Simulation summary

1. a-InZnO (In:Zn = 1:2), O atom (bonded to 2 In and 1 Zn; 3.92 Å from the defect) at an O vacancy holding two H (charge +2; as one H on metal and a hydroxyl; the missing O was bonded to 1 In and 3 Zn; nearest metals Zn at 1.7 Å, In at 1.9 Å, Zn at 2.2 Å, Zn at 2.7 Å and In at 3.3 Å): LAK on r2SCAN geometries (remark: such values missed their lab check; a learned potential made the glass) oxygen-17 quadrupolar coupling C_Q 3.97 MHz
2. an O vacancy near the interface of Si4O5N2 on Si(001), 4.8 Å into the amorphous Si4O5N2 from interface 2, at a site bonded to 2 Si: HISS (remark: one site in one model; shallow levels aren't counted) stable charge q for EV ≤ EF ≤ EC of Si 0.00 e
3. amorphous oxide with a metal composition of In:Ga:Zn = 2:3:1, Ga atom (bonded to 4 O; 3.62 Å from the defect) at interstitial H (charge -1; as H on metal; nearest metals Ga at 1.7 Å, Zn at 1.7 Å, Ga at 2.5 Å, In at 3.5 Å and In at 3.6 Å): LAK on r2SCAN geometries (remark: such values missed their lab check; a learned potential made the glass; usually not the lowest form at this charge; includes a lasting rearrangement of the glass; the sign means little, as η is near 1) ⁷¹Ga quadrupolar coupling constant C_Q -23.4 MHz
4. a-InGaO (In:Ga = 1:2), O atom (of a hydroxyl; neighbours In at 2.16 Å (which has 6 O), In at 2.20 Å (5 O), Ga at 2.26 Å (6 O); H at 0.989 Å; 0.99 Å from the defect) at interstitial H (charge +1; as a hydroxyl; nearest metals Ga at 2.3 Å, In at 2.5 Å, In at 2.5 Å, Ga at 2.7 Å and Ga at 2.9 Å), broadened by 1 eV, energy scale aligned to the experimental peak of ZnO: r2SCAN with a full core hole (remark: not checked against measurements; a learned potential made the glass) maximum cross-section σ_max of the 1st of 2 O K-edge absorption peaks 1.33 Mb, O K-edge absorption cross section at the 2nd of 2 peaks 1.12 Mb
5. amorphous oxide with a metal composition of In:Ga:Zn = 4:2:3, O atom (of a hydroxyl; neighbours Zn at 1.98 Å (which has 4 O), In at 2.17 Å (5 O), In at 2.58 Å (5 O); H at 0.982 Å; 0.98 Å from the defect) at interstitial H (charge +1; as a hydroxyl; nearest metals Zn at 2.5 Å, In at 2.6 Å, In at 2.9 Å, In at 3.1 Å and Ga at 3.2 Å), broadened by 1 eV, energy scale aligned to the experimental peak of ZnO: r2SCAN with half a core hole (remark: such values missed their lab check; a learned potential made the glass) oxygen K-edge XAS onset (0.25 Mb cross-section threshold) 533.29 eV, O K-edge XAS intensity-weighted average energy (IWAE, 528–548 eV) 539.88 eV, energy of the absorption maximum in the single-peaked O K-edge spectrum 539.1 eV
6. Si(110), with one H on each top Si atom, etch step (*Si)(*SiH)SiBr2 + Br(g) → (*SiH)SiBr3 + *Si• (Br• breaking the Si-Si back bond; once the site has reacted with 1 HBr), 1.25 nm² cell: r2SCAN+rVV10 length of the newly formed Si-Br bond in the product 2.23 angstrom
7. monoclinic HfO2, silicon-copper pair (Si_{Hf}–Cu_{i}), charge 0, spin 1/2, about C1 symmetry, nucleus: O with 1 Si at 1.64 Å and 2 Hf at 2.08 to 2.19 Å, 3.1 Å from the atom with the most spin: DD-PBE0 on HSE06 geometries isotropic hyperfine parameter a for ¹⁷O -37.9 MHz, anisotropic ¹⁷O hyperfine coupling constant b (A∥ = a + 2b) -5.52 MHz, ¹⁷O quadrupolar coupling constant CQ -2.71 MHz, Voronoi atomic spin population ρ 0.033 electrons
8. wurtzite GaN (P63mc), beryllium-indium pair (Be_{Ga}–In_{Ga}), charge 0, spin 1/2, about C1 symmetry, nucleus: N with 3 Ga at 1.94 Å, with the most spin: DD-PBE0 on HSE06 geometries isotropic hyperfine parameter A_iso of ¹⁴N 27.7 MHz, ¹⁴N dipolar HFCC A_dip (A∥ = A_iso + 2A_dip) 35.5 MHz, quadrupolar coupling constant CQ for nitrogen-14 4.28 MHz, Voronoi atomic spin population ρ 0.766 electrons
9. Zn at the Cu(111)/Ta-terminated rock-salt TaN(111) coincidence interface, interfacial solute density of one atom per 0.72 nm², 13:9 surface cells in coincidence at 13.9°, TaN side strained by -2.3% and -2.3%: RPBE (remark: the same calculation in r2SCAN missed its lab check; an idealized interface, with no sites tried inside the TaN; the partner has distorted; the conductor would break within itself first) solute-induced change in the work of separation per solute atom in the Rice-Wang model, solute on the TaN side after fracture (negative = embrittling) -0.25 eV
10. YAl3N4 (Cm), Be on Al's site, an ordered alloy, on the 2a site with 4 N neighbours at a mean 1.92 Å: DD-RSH-CAM (remark: this method missed its lab check on levels) ZPL position for electron capture by a center of charge 0 2.38 eV, relaxation energy E_rel (electron capture, initial charge 0) 0.89 eV, ⟨ħω⟩ (e⁻ capture, initial q = 0) 64 meV, lower bound on the Huang–Rhys factor S for electron capture in charge state 0 13.9, classical electron capture barrier for charge state 0 0.62 eV, emission maximum assuming radiative electron capture by a center of charge 0 1.49 eV
11. H diffusion along the Σ7 (0001) twist grain boundary in hcp Ru: r2SCAN meta-GGA (remark: this method missed its lab check) energy barrier for interstitial hydrogen migration parallel to [3-1-20] 0.60 eV, energy barrier for interstitial hydrogen migration parallel to [-15-40] 0.60 eV
12. (0001)-oriented β-Si3N4 with 6.0 NH2 and 6.0 NH surface species per nm², band of the bend of CH bonded to two C (mixed with the C-C stretch of CH bonded to two C; the 4th highest in wavenumber of 9 such; one mode per cell) at the reacting site after the step N-H* + SiPh(OMe)3 → N-SiPh(OMe)2* + MeOH, A_cell = 1.5 nm²: DFT (PBEsol) (remark: not checked against measurements; the product may have lower forms; rough, from few k-points) integrated IR absorption intensity per cell, summed over both in-plane polarisations 1.6 km/mol